We ran r2SCAN+rVV10 on the etch step NF3(g) → 2 F (each on 1 Hf) + NF (on 1 O), with the surface's Hf-O parted (NF3 breaking its N-F bond) on bare amorphous HfO2 (1.19 nm² cell) (remark: one patch of a glass that a learned potential made) and found that its fluorine-nitrogen distance in the transition-state geometry, for the bond that breaks is 1.67 Å and its lower bound on the magnitude of the transition-state imaginary frequency is 96 cm⁻¹.